{"compound": "orthorhombic YNi2Al10", "space_group": "Cmcm, #63", "method": "r2SCAN", "N_4d(E_F) of Y in states/(eV·Y atom)": 0.81, "N_3d(E_F) of Ni in states/(eV·Ni atom)": 0.48, "N_3p(E_F) of Al in states/(eV·Al atom)": 0.24}